| compound | symmetry | case | theory | remark | result |
|---|---|---|---|---|---|
| cubic PrHg(110)/orthorhombic Pd₃S(001) stack | - | - | r2SCAN+rVV10 | - | interface separation energy 3.01 J/m2; minimum interfacial distance 2.67 Å |
| P63/mmc Ti2GaN(10-11) on P63/mmc Ta4AlC3(0001) | - | - | r2SCAN+rVV10 | - | interface separation energy 4.06 J/m2; minimum interfacial distance 2.24 Å; contact potential difference V_CPD -0.942 eV |
| SrCaAl₄ | F4̄3m | - | r²SCAN | - | elastic shear modulus 42 GPa; Young's modulus E 100 GPa |
| a-Al₀.₇Ta₀.₃O₁.₈/4H-SiC interface | - | - | r2SCAN with hybrid band edges | a learned potential made the glass | ΔEv (barrier for holes) 2.89 eV |
| C2/m PaOBr3(001) on P21/c ZnAs2(010) | - | - | r2SCAN+rVV10 | - | interface separation energy 0.307 J/m2; minimum interfacial distance 2.83 Å; interface dipole (ID) 0.225 eV |
| hexagonal Sc₂O₂S(0001)/trigonal Mg₄Nb₂O₉(0001) heterojunction | - | - | r2SCAN+rVV10 with HSE06 band edges | - | hole barrier from Sc₂O₂S into Mg₄Nb₂O₉ 0.914 eV; electron barrier from Mg₄Nb₂O₉ into Sc₂O₂S -1.09 eV |
| Fm-3m RbF(100) on Fd-3m Ge(100) | - | - | r2SCAN+rVV10 | - | minimum interfacial distance 2.38 Å; interface dipole (ID) -3.13 eV |
| cubic Cs₂ZrCl₆(111)/hexagonal MoTe₂(0001) stack | - | - | r2SCAN+rVV10 | - | interface separation energy 0.281 J/m2; minimum interfacial distance 3.96 Å; interface dipole (ID) -0.256 eV |
| tetragonal Ba₃In₂O₆(001)/cubic CaSe(100) heterojunction, lattice match 2 | - | - | r2SCAN+rVV10 with HSE06 band edges | - | hole barrier from Ba₃In₂O₆ into CaSe -1.51 eV; electron barrier from CaSe into Ba₃In₂O₆ -2.24 eV |
| Pa-3 SrN2O6(111) on Cmc21 Zn2PN3(100) | - | - | r2SCAN+rVV10 with HSE06 band edges | - | hole barrier from SrN₂O₆ into Zn₂PN₃ -4.09 eV; electron barrier from Zn₂PN₃ into SrN₂O₆ -2.52 eV |
| monoclinic Cu₂GeSe₃(010)/tetragonal InGaP₂(100) [zincblende (110)] stack | - | - | r2SCAN+rVV10 | - | interface separation energy 1.52 J/m2; minimum interfacial distance 2.22 Å; interface dipole (ID) 0.225 eV |
| cubic TiCoSb(110)/tetragonal SnO₂(100) stack | - | - | r2SCAN+rVV10 | - | interface separation energy 2.59 J/m2; minimum interfacial distance 1.82 Å; interface dipole (ID) -1.95 eV |
| P2/c ScNbO4(010) on Immm Na2PtO2(011) | - | - | r2SCAN+rVV10 with HSE06 band edges | - | hole barrier from ScNbO₄ into Na₂PtO₂ -2.49 eV; electron barrier from Na₂PtO₂ into ScNbO₄ -0.546 eV |
| cubic AgSbF₆(110)/cubic GaAs(110) stack | - | - | r2SCAN+rVV10 | - | interface separation energy 0.416 J/m2; minimum interfacial distance 2.13 Å; interface dipole (ID) 1.11 eV |
| tetragonal FePt(101)/tetragonal CoPt(101) stack | - | - | r2SCAN+rVV10 | - | interface separation energy 4.38 J/m2; minimum interfacial distance 2.64 Å; contact potential difference V_CPD -0.337 eV |
| Fd-3m YNi2(110) on F-43m CdS(110) | - | - | r2SCAN+rVV10 with HSE06 band edges | this method failed a lab check: a barrier's change between two metals on one substrate | n-type barrier height -0.0558 eV; p-type barrier height 2.17 eV |
| Fm-3m TiN(100) on Pnnm OsSb2(101) | - | - | r2SCAN+rVV10 | - | minimum interfacial distance 2.12 Å; interface dipole (ID) -1.92 eV |
| cubic Cu₂O(111)/cubic ZnGa₂O₄(111) heterojunction, lattice match 2 | - | - | r2SCAN+rVV10 with HSE06 band edges | - | hole barrier from Cu₂O into ZnGa₂O₄ 1.48 eV; electron barrier from ZnGa₂O₄ into Cu₂O -0.987 eV |
| orthorhombic Bi₂O₂S(011)/rhombohedral KLaS₂(0001) stack, lattice match 2 | - | - | r2SCAN+rVV10 | - | interface separation energy 0.698 J/m2; minimum interfacial distance 2.53 Å; interface dipole (ID) 2.02 eV |
| FeNi₄Zn₃ | P4/mmm | (104) facet | r²SCAN | - | work function Φ 4.9 eV |
| monoclinic Sc₂Si₂O₇(110)/tetragonal AgAlS₂(101) heterojunction, lattice match 2 | - | - | r2SCAN+rVV10 with HSE06 band edges | - | hole barrier from Sc₂Si₂O₇ into AgAlS₂ -2.59 eV; electron barrier from AgAlS₂ into Sc₂Si₂O₇ 0.603 eV |
| hexagonal close-packed Y | - | - | r²SCAN | - | work of adhesion to the (001) face of MgO calculated with the r²SCAN meta-GGA 0.69 J/m2; interfacial excess energy per unit area in contact with MgO(001) at the r²SCAN level 1.50 J/m2; r2SCAN wetting ratio Wa/Wc on MgO(001) substrates 0.32 |
| tetragonal Si₃Ge(112) [diamond structure (110)]/orthorhombic Sr₂Nb₂O₇(010) stack | - | - | r2SCAN+rVV10 | - | interface separation energy 1.18 J/m2; minimum interfacial distance 1.72 Å; interface dipole (ID) 1.27 eV |
| F-43m SiGe(110) on Fd-3m C(100) | - | - | r2SCAN+rVV10 | - | minimum interfacial distance 1.89 Å |